First-principles data

According to DD-r2SCAN, interstitial Mo in monoclinic HfO2 (space group P21/c) (net spin 1 μB at charge +1 and 0 μB at charge 0) (remark: the spin is unsure; such values missed their lab check) has an emission width at 0 K (electron capture at charge +1) of 0.45 eV. According to HISS, the point defect Fe_{i} in 4H-carborundum (space group P6_3mc, No. 186) (total spin moment of 3 μB in the +1 charge state and 2 μB in the 0 charge state, with a metastable structure in the 0 charge state) (remark: such values missed their lab check) has an emission width at 0 K (electron capture at charge +1) of 0.36 eV and an emission width at 0 K (hole capture at charge 0) of 0.42 eV. According to DFT-HSE06, a Se_{Si}-Se_{Si} pair in diamond cubic elemental silicon (spin state with total moment 0 μB for defect charge +2 and 1 μB for defect charge +1) (remark: such values missed their lab check) has an emission width at 0 K (electron capture at charge +2) of 0.05 eV and an emission width at 0 K (hole capture at charge +1) of 0.06 eV. At the DFT-r2SCAN level, vanadium (V, which isn't a vacancy) on Si's site in beta-Si3N4 (space group P63/m) (net spin 0 μB at charge +1 and 1 μB at charge 0) (remark: such values missed their lab check) shows an emission width at 0 K (electron capture at charge +1) of 0.60 eV. According to HISS, the point defect C_{i} in alpha-quartz silicon dioxide (space group P3_221, No. 154) (spin state with total moment 1 μB for defect charge -1 and 0 μB for defect charge -2) (remark: such values missed their lab check) has an emission width at 0 K (hole capture at charge -2) of 0.73 eV.